DFT results

At the r2SCAN+U level, MnAu2F8 in P21/c shows a ΔE_hull of 14 meV/atom, a ρ_calc of 6.15 g cm⁻³ and a spin-orbit-corrected formation energy per atom of -1.733 eV atom⁻¹.
According to r2SCAN, Ti5Ir6Ga in Immm has a resistivity × MFP, worst axis of 61.4 ×10⁻¹⁶ Ω m².
At the r2SCAN level, Cs4RbPu3O12 in I4/mmm shows a ΔE_hull of 10 meV/atom, an energy of cohesion of 4.80 eV atom⁻¹, a ρ_calc of 7.09 g cm⁻³ and a spin-orbit-corrected formation energy per atom of -2.502 eV atom⁻¹.
According to r2SCAN, ScZrGa in Fmmm has a distance between nearest gallium atoms of 2.79 Å, a Sc–Ga nearest-neighbor distance of 2.84 Å and a Zr–Ga nearest-neighbor distance of 2.92 Å.
According to r2SCAN, Fe15Ir in Pm-3m has an electric field gradient Vzz at Ir of 0.00 ×10²¹ V/m².
At the r2SCAN level, K4AuO4 in I4/m shows a Bader partial charge averaged over K sites of 0.82 e, a Bader partial charge averaged over Au sites of 1.09 e and a Bader partial charge averaged over O sites of -1.09 e.
At the r2SCAN level, NaFeTiTe3 in P-1 shows an electron DOS effective mass of 2.5 m_e, an effective DOS Nc (T = 300 K) of 1e+20 cm⁻³, a separation between the lowest conduction band and the next one of the same spin of 0.02 eV, an effective mass of a hole (m*h) of 1.2 m_e, a m*_DOS,h of 3.7 m_e and a Nv at 300 K of 1.8e+20 cm⁻³.
At the r2SCAN level, Y6GaSn2 in P-62m shows a plasma energy ħω_p of 2.03 eV, a root-mean-square Fermi velocity of 3.25 ×10⁵ m/s, a ρ·λ of 41.0 ×10⁻¹⁶ Ω m², a minimum plasma frequency of 1.42 eV, a maximum plasma energy ħω_p of 2.89 eV and a product of bulk resistivity and mean free path (ρ0λ) along the optimal axis of 20.4 ×10⁻¹⁶ Ω m².